First-principles data

Nb4N3 (space group I4/mmm), Mo in an interstitial position by PBEsol on r2SCAN geometries (remark: not checked against measurements) -> solution energy of Mo relative to bulk Mo 7.06 eV
antipolar orthorhombic (Pbca) HfO2 co-doped with 6.25 cat.% La and 6.25 cat.% P, stress-free, one quasi-random Hf28La2P2O64 cell by r2SCAN+rVV10 -> volume/cation 34.06 Å³